Calculated properties

Within PBEsol ΔSCF on r²SCAN+rVV10 geometries, a surface Mo atom (bonded to 2 O and 10 Mo, and to Co of the adsorbate; 1.0 Å below the adsorbate-free surface's top heavy atom) beside reacted dicobalt hexacarbonyl tert-butylacetylene (rearranged) on Mo(110), with half a layer of O in threefold hollows (2×1) (coverage 0.55 per nm²) (remark: its lab check passed, but had no case like this; other products may be lower) is found to have a Mo 3d5/2 core-level binding energy (CLBE, Fermi-level reference, aligned to one measured peak) of 228.22 eV and a Mo 3d5/2 relative binding energy (substrate line set to zero) of 0.33 eV.

Within LAK ΔSCF on r²SCAN geometries, a Mo atom (bonded to 1 H at 1.78 Å and 10 Mo at 2.69 to 3.15 Å; bonded to the added H; in the electrode's outer plane) at H on O's site (1.8 Å into the monoclinic HfO2(010) from the electrode's outer plane) in a stack of Mo(110)/m-HfO<sub>2</sub>(010)/Mo(110) MIM stack (remark: atoms' shifts narrowly missed their lab check; one small model of the interface; atoms move off their sites) is found to have a Mo 3d5/2 core-electron binding energy (CEBE) from the Fermi level, with one-line calibration to experiment of 228.02 eV and a Mo 3d XPS chemical shift from the mean line of the electrode interior in the defect-free stack of -0.16 eV.